DFT results

With r2SCAN+D3(BJ), we obtain for C₄H₃BrN₂ [P2₁/c, monoclinic] (under 1 GPa) a computed lowest direct bandgap of 3.530 eV. Calculations on Ta₅W₂ [I4/mmm, tetragonal] with PET-OMat-S (machine-learned potential) yield a V/N of 18 Å³/atom. Calculations on Th₂NAsO [P1, triclinic] with HSE yield a calculated density of 9.572 g/cm³, a mean nearest-neighbour distance of 2.497 angstrom, a cell parameter a of 8.065 angstrom, a unit-cell edge length b of 8.068 angstrom and a unit-cell edge length c of 8.079 angstrom. Calculations on YAgCuIn [F4̄3m, cubic] with r²SCAN yield a V/N of 20 Å³/atom. With GGA-PBEsol, we obtain for GeSi₅ [P3̄m1, trigonal] (+2% [0001] uniaxial strain, lateral dimensions fixed) (remark: doubtful: the gap is so narrow that the bands may be inverted) an effective mass of electrons of 0.27 mₑ. With vdW-DF-C09, we obtain for Sn₄TiSe₈Te₂ [P3m1, trigonal] a computed energy band gap of 0.0 eV. Calculations on C₁₀H₆Cl₂CuI₄N₂ [P1̄, triclinic] with rVV10 (remark: doubtful: the cells may be in different spin or electronic states, so their differences needn't come from the stated change) yield a computed energy band gap of 0.7 eV. With MS1, we obtain for Pb₅BeS₃Se₃ [P3m1, trigonal] an orientationally averaged effective hole mass (harmonic average) of 1.040 mₑ.